Computed values

Task: estimate the ωB97M-V//ωB97X-D3(BJ) result for the gas-phase dissociation WCp(CO)2⁻ → W(CO)2 + Cp⁻ (remark: not checked against measurements; a ground state's spin is unsure).
Answer: dissociation energy (T = 0 K) 4.74 eV

Task: estimate the r²SCAN result for a Te_Si-O_i pair in Si (net charge +2, C1 with pseudo-Cs symmetry).
Answer: O–Si separation averaged over 2 neighbours of the defect's oxygen atom (64-site supercell, single-k-point sampling) 1.614 Å and net integrated spin magnetization 0 Bohr magnetons

Task: estimate the r²SCAN + a Boltzmann size-effect model result for D022 Al3Nb [I4/mmm] ((001) top surface, current in that plane and perpendicular to [100], single crystal with fully diffuse surfaces, D022 structure) (remark: not checked against measurements; its bulk resistivity comes from a calculation that missed its lab check).
Answer: 295 K resistivity of a square nanowire, 5 nm × 5 nm cross-section 175 μΩ-cm, 295 K resistivity of a square nanowire, 10 nm × 10 nm cross-section 103 μΩ-cm and 295 K resistivity of a square nanowire, 20 nm × 20 nm cross-section 65.5 μΩ-cm

Q: What does GGA-PBEsol give for indium-doped zinc blende Al0.75Sc0.25N, 2.08 at.% on the cation sublattice (cell and ions relaxed to zero stress, single Al35Sc12InN48 SQS cell) (remark: not checked against measurements)?
A: The a-axis lattice parameter is 4.506 Å.

Q: What does r²SCAN ΔSCF on HSE06 geometries give for an added F atom (bonded to 1 Ga at 1.95 Å and 1 In at 2.14 Å with an angle of 144°; 3.5 Å into the amorphous InGaZnO4 from the interface) at an O vacancy with added 2 F (charge 0; 2.0 Å into the amorphous InGaZnO4 from the interface) in a stack of a-SiO2/a-InGaZnO4 stack (model 2) (remark: atoms' shifts narrowly missed their lab check; one small model of the interface)?
A: The F 1s core-electron binding energy (CEBE) relative to Ev of amorphous InGaZnO4, after one-point calibration to experiment is 682.60 eV.

Q: What does HSE give for the O-site F dopant in amorphous InGaZnO (In/Ga/Zn = 1/3/6) (O site originally coordinated by three In (2.12, 2.29, 2.41 Å) and one Zn (2.15 Å)) (remark: a learned potential made the glass; not checked against measurements; one site in one model)?
A: The ΔE for filling V_O with ½F2 (q = 0 → +1, EF = E_CBM, negative if favorable) is -4.30 eV and the ΔE for filling V_O with ½F2 (q = +2 → +1, EF = E_CBM, negative if favorable) is -4.33 eV.

Task: estimate the PBE0-D3(BJ)//ωB97X-D3(BJ) result for the gas-phase addition Ta((CH3)3CN)(N(CH3)2)3 + H2O → Ta((CH3)3CNH)(N(CH3)2)3(OH) (remark: not checked against measurements).
Answer: heat of reaction ΔH at 298 K -85.8 kJ/mol

Task: estimate the r²SCAN+rVV10 result for a single Ru adatom on Mg(0001) (remark: the adatom is metastable, as it's lower once it enters or rearranges the surface; functionals disagree on its spin).
Answer: minimum adatom–Mg distance in the ground-state adsorption geometry 2.53 Å, had at the global-minimum site (zero at the clean surface's outermost atom) 1.53 Å and size of the adatom's Hirshfeld spin moment at its lowest-energy binding site 1.82 Bohr magnetons